Simulation summary

r²SCAN gives CuO<sub>4</sub>SnZn in Imma, No. 74 (evaluated at temperature T = 300 K) a 50% quantile of the κ<sub>L</sub>-weighted phonon frequency distribution of 61 cm^-1 and a 90% quantile of the κ<sub>L</sub>-weighted phonon frequency distribution of 143 cm^-1. r2SCAN+U gives In<sub>2</sub>MoO<sub>8</sub>Sb in Cmmm, No. 65 (evaluated at temperature T = 600 K) a 50% quantile of the κ<sub>L</sub>-weighted phonon frequency distribution of 89 cm^-1 and a 90% quantile of the κ<sub>L</sub>-weighted phonon frequency distribution of 233 cm^-1. r2SCAN+rVV10 predicts that CaAl2Si2-type As<sub>2</sub>BaMg<sub>2</sub> (evaluated at temperature T = 300 K) has a 50% quantile of the κ<sub>L</sub>-weighted phonon frequency distribution of 60 cm^-1 and a 90% quantile of the κ<sub>L</sub>-weighted phonon frequency distribution of 127 cm^-1. r²SCAN predicts that barium aluminum tantalate (Ba<sub>2</sub>AlTaO<sub>6</sub>) in Fm-3m, No. 225 (evaluated at temperature T = 600 K) has a 50% quantile of the κ<sub>L</sub>-weighted phonon frequency distribution of 75 cm^-1 and a 90% quantile of the κ<sub>L</sub>-weighted phonon frequency distribution of 316 cm^-1. r2SCAN+rVV10 gives discandium trisulfide (Sc<sub>2</sub>S<sub>3</sub>) in P-3m1, No. 164 (evaluated at temperature T = 600 K) a 50% quantile of the κ<sub>L</sub>-weighted phonon frequency distribution of 63 cm^-1 and a 90% quantile of the κ<sub>L</sub>-weighted phonon frequency distribution of 164 cm^-1. r²SCAN predicts that monoclinic aluminum orthoniobate (evaluated at temperature T = 600 K) has a 50% quantile of the κ<sub>L</sub>-weighted phonon frequency distribution of 81 cm^-1 and a 90% quantile of the κ<sub>L</sub>-weighted phonon frequency distribution of 288 cm^-1. r²SCAN gives MgSi2B12 in Pnma (at 600 K) a 50% quantile of the κ<sub>L</sub>-weighted phonon frequency distribution of 126 cm^-1 and a 90% quantile of the κ<sub>L</sub>-weighted phonon frequency distribution of 358 cm^-1. r²SCAN predicts that Ge<sub>7</sub>P<sub>12</sub>Sr in R-3, No. 148 (evaluated at temperature T = 300 K) has a 50% quantile of the κ<sub>L</sub>-weighted phonon frequency distribution of 101 cm^-1 and a 90% quantile of the κ<sub>L</sub>-weighted phonon frequency distribution of 172 cm^-1. r²SCAN gives SrGe3S4 in Pm (at 300 K) a 50% quantile of the κ<sub>L</sub>-weighted phonon frequency distribution of 53 cm^-1 and a 90% quantile of the κ<sub>L</sub>-weighted phonon frequency distribution of 135 cm^-1. r²SCAN gives scandium monogermanide (ScGe) in Cmcm, No. 63 (evaluated at temperature T = 600 K) a 50% quantile of the κ<sub>L</sub>-weighted phonon frequency distribution of 95 cm^-1 and a 90% quantile of the κ<sub>L</sub>-weighted phonon frequency distribution of 180 cm^-1. r²SCAN predicts that N<sub>2</sub>Sc<sub>4</sub>Se<sub>3</sub> in C2/m, No. 12 (evaluated at temperature T = 600 K) has a 50% quantile of the κ<sub>L</sub>-weighted phonon frequency distribution of 94 cm^-1 and a 90% quantile of the κ<sub>L</sub>-weighted phonon frequency distribution of 285 cm^-1. r²SCAN predicts that Ca<sub>3</sub>MnN<sub>3</sub> in Cmcm, No. 63 (evaluated at temperature T = 600 K) has a 50% quantile of the κ<sub>L</sub>-weighted phonon frequency distribution of 85 cm^-1 and a 90% quantile of the κ<sub>L</sub>-weighted phonon frequency distribution of 219 cm^-1. r²SCAN gives Ga7AlAs8 in F-43m (at 300 K) a 50% quantile of the κ<sub>L</sub>-weighted phonon frequency distribution of 52 cm^-1 and a 90% quantile of the κ<sub>L</sub>-weighted phonon frequency distribution of 110 cm^-1. r2SCAN+rVV10 predicts that Ba<sub>3</sub>PtS<sub>2</sub> in Immm, No. 71 (evaluated at temperature T = 300 K) has a 50% quantile of the κ<sub>L</sub>-weighted phonon frequency distribution of 37 cm^-1 and a 90% quantile of the κ<sub>L</sub>-weighted phonon frequency distribution of 84 cm^-1. r2SCAN+rVV10 predicts that SiSeS in Ima2 (at 300 K) has a 50% quantile of the κ<sub>L</sub>-weighted phonon frequency distribution of 58 cm^-1 and a 90% quantile of the κ<sub>L</sub>-weighted phonon frequency distribution of 236 cm^-1. r2SCAN+U gives tetragonal ferrous chromite (evaluated at temperature T = 300 K) a 50% quantile of the κ<sub>L</sub>-weighted phonon frequency distribution of 73 cm^-1 and a 90% quantile of the κ<sub>L</sub>-weighted phonon frequency distribution of 255 cm^-1.